DFT results

HSE06 on r2SCAN geometries run on amorphous oxide of In and Ga in the atomic ratio 1:2, O atom (of a hydroxyl; neighbours Ga at 1.81 Å (which has 4 O), Ga at 2.06 Å (4 O); H at 0.981 Å; 0.98 Å from the defect) at interstitial H (charge -1; as a hydroxyl; nearest metals Ga at 2.4 Å, Ga at 2.5 Å, Ga at 2.7 Å, Ga at 2.8 Å and In at 3.2 Å) (remark: such values missed their lab check; a learned potential made the glass; it may ionize in a larger cell; metals trap two of the electrons, and in HSE06 such forms are almost never as stable as charge +1) finished: quadrupole coupling C_Q of ¹⁷O = 7.10 MHz, field-gradient asymmetry η = 0.73
HSE06 on r2SCAN geometries run on amorphous In-Ga oxide (In:Ga = 1:5), O atom (bonded to 3 Ga; 3.82 Å from the defect) at an O vacancy holding one H (charge +1; as H on metal; the missing O was bonded to 3 Ga; nearest metals Ga at 1.8 Å, Ga at 1.9 Å, Ga at 2.2 Å, Ga at 3.6 Å and Ga at 3.8 Å) (remark: such values missed their lab check; a learned potential made the glass) finished: quadrupole coupling C_Q of ¹⁷O = 5.48 MHz
r²SCAN run on amorphous oxide of Ga and Zn in the atomic ratio 1:1, O atom (bonded to 2 Ga and 1 Zn; 3.60 Å from the defect) at an O vacancy with one H 2.2 Å away (charge -1; as H on metal; the missing O was bonded to 2 Ga and 2 Zn; the metals nearest to the vacant site are Ga at 1.4 Å, Ga at 1.6 Å, Zn at 2.1 Å, Zn at 2.6 Å and Zn at 2.7 Å) (remark: such values missed their lab check; a learned potential made the glass; metals trap two of the electrons) finished: quadrupole coupling C_Q of ¹⁷O = 5.84 MHz, field-gradient asymmetry η = 0.18
HSE06 on r2SCAN geometries run on amorphous oxide of Ga and Zn in the atomic ratio 2:1, O atom (bonded to 1 Ga and 2 Zn; to 1 Ga and 3 Zn without the defect; 3.19 Å from the defect) at interstitial H (charge -1; as a hydroxyl; nearest metals Ga at 2.4 Å, Zn at 2.5 Å, Zn at 3.1 Å, Ga at 3.1 Å and Zn at 3.2 Å) (remark: such values missed their lab check; a learned potential made the glass; it may ionize in a larger cell; metals trap two of the electrons) finished: quadrupole coupling C_Q of ¹⁷O = 5.07 MHz
r²SCAN run on amorphous oxide of In and Ga in the atomic ratio 2:1, O atom (bonded to 3 In; 2.64 Å from the defect) at an O vacancy holding one H (charge -1; as H on metal; the missing O was bonded to 3 In and 1 Ga; nearest metals In at 1.9 Å, Ga at 2.1 Å, In at 2.1 Å, In at 2.6 Å and In at 3.3 Å) (remark: such values missed their lab check; a learned potential made the glass; the structure isn't a minimum in HSE06; it may ionize in a larger cell; metals trap two of the electrons, and in HSE06 such forms are almost never as stable as charge +1) finished: quadrupole coupling C_Q of ¹⁷O = 4.30 MHz, field-gradient asymmetry η = 0.43
HSE06 on r2SCAN geometries run on a-InGaZnO (In:Ga:Zn = 1:4:1), O atom (bonded to 3 Ga; 2.85 Å from the defect) (the higher in coupling of 2 such) at an O vacancy holding one H (charge +1; as H on metal; the missing O was bonded to 3 Ga; nearest metals Ga at 1.7 Å, Ga at 1.9 Å, Ga at 2.4 Å, Ga at 3.6 Å and Ga at 3.8 Å) (remark: such values missed their lab check; a learned potential made the glass) finished: quadrupole coupling C_Q of ¹⁷O = 6.22 MHz
HSE06 on r2SCAN geometries run on amorphous oxide of Ga and Zn in the atomic ratio 5:1, O atom (bonded to 2 Ga and 1 Zn; 3.27 Å from the defect) at an O vacancy (charge +2; the missing O was bonded to 3 Ga; nearest metals Ga at 2.6 Å, Ga at 2.7 Å, Ga at 2.8 Å, Ga at 3.0 Å and Ga at 3.4 Å) (remark: such values missed their lab check; a learned potential made the glass; the sign means little, as η is near 1) finished: quadrupole coupling C_Q of ¹⁷O = -5.78 MHz